DFT results

Crystal; Space group; System; Functional; Result
CoNiSi2; Pmn2_1; under biaxial strain of +3% in the (100) plane, other dimensions fixed; GGA-PBEsol; "mean nearest-neighbour (NN) spacing 2.296 Å; distance from silicon to the closest atom in its first coordination shell 2.282 Å; longest Si bond length in the first coordination shell 2.664 Å"
Sc4Te3Se3; -; isolated sheet; GGA-PBE; "mean nearest-neighbour (NN) spacing 2.731 Å; thickness between the outermost atoms 6.795 Å; a 4.017 Å; cell parameter along the b axis 6.971 Å; avg. 1NN shell distance (Te site) 2.937 Å"
B2 TiRu; -; under biaxial strain of -2.4% in the (001) plane, other dimensions fixed; GGA-PBE; "mean nearest-neighbour (NN) spacing 2.625 Å; distance from titanium to the closest atom in its first coordination shell 2.625 Å; longest Ti bond length in the first coordination shell 2.625 Å"
HfMn3Fe3Ge6; P2; ε = +2% along [100], all other strain components zero; GGA-PBEsol; "mean nearest-neighbour (NN) spacing 2.495 Å; distance from germanium to the closest atom in its first coordination shell 2.459 Å; longest Ge bond length in the first coordination shell 2.721 Å"
Si2GeC; Cm; +2% uniaxial strain along [010], other dimensions held; GGA-PBEsol; "mean nearest-neighbour (NN) spacing 2.048 Å; distance from carbon to the closest atom in its first coordination shell 1.903 Å; longest C bond length in the first coordination shell 2.059 Å"
barium metaplumbate; Pm-3m; with the lattice vectors of BaMoO3; r²SCAN; "mean nearest-neighbour (NN) spacing 2.188 Å; mean distance between the lead site and the 6 closest atoms 2.021 Å"
Mo2S3Se; -; isolated sheet; r²SCAN; "mean nearest-neighbour (NN) spacing 2.423 Å; thickness between the outermost atoms 3.468 Å; a 3.217 Å; cell parameter along the b axis 11.13 Å; mean distance between the molybdenum site and the 6 closest atoms 2.438 Å"
In3GaTe2Se2; P3m1; ε = -4.5% along [1-100], all other strain components zero; PBE+D3(BJ); "mean nearest-neighbour (NN) spacing 2.672 Å; distance from gallium to the closest atom in its first coordination shell 2.609 Å; longest Ga bond length in the first coordination shell 2.669 Å"
SnGeBi4Te8; -; isolated sheet, uniaxially strained in-plane by +2%, normal to a shortest lattice vector, remaining dimensions unchanged; GGA-PBEsol; "mean nearest-neighbour (NN) spacing 3.014 Å; thickness between the outermost atoms 11.14 Å; distance from tellurium to the closest atom in its first coordination shell 2.798 Å; longest Te bond length in the first coordination shell 3.313 Å"
GaAlO3; R-3c; on the lattice of InAlO3; GGA-PBEsol; "mean nearest-neighbour (NN) spacing 1.895 Å; mean distance between the gallium site and the 3 closest atoms 1.876 Å"
MgFeCr4O8; Imm2; ε = +1.5% along [100], all other strain components zero; GGA-PBE; "mean nearest-neighbour (NN) spacing 1.998 Å; distance from iron to the closest atom in its first coordination shell 1.982 Å; longest Fe bond length in the first coordination shell 2.003 Å"
Ga6P3As2Sb; Cm; under biaxial strain of +2% in the (010) plane, other dimensions fixed; GGA-PBEsol; "mean nearest-neighbour (NN) spacing 2.426 Å; distance from phosphorus to the closest atom in its first coordination shell 2.376 Å; longest P bond length in the first coordination shell 2.457 Å"
4H-silicon carbide; P6_3mc; under biaxial strain of +1.5% in the (0001) plane, other dimensions fixed; GGA-PBE; "mean nearest-neighbour (NN) spacing 1.908 Å; distance from carbon to the closest atom in its first coordination shell 1.905 Å; longest C bond length in the first coordination shell 1.919 Å"
Sc5AlN6; C2/m; ε = +1% along [100], all other strain components zero; GGA-PBE; "mean nearest-neighbour (NN) spacing 2.206 Å; distance from nitrogen to the closest atom in its first coordination shell 2.160 Å; longest N bond length in the first coordination shell 2.283 Å"
PtNi3GeSi3; Pm; +2.4% biaxial strain in the (001) plane, other dimensions held; GGA-PBE; "mean nearest-neighbour (NN) spacing 2.367 Å; distance from silicon to the closest atom in its first coordination shell 2.306 Å; longest Si bond length in the first coordination shell 2.814 Å"
PbSi3C3Sn; P3m1; on the lattice of GeSi3C3Sn; GGA-PBE; "mean nearest-neighbour (NN) spacing 1.998 Å; mean distance between the lead site and the 4 closest atoms 2.644 Å"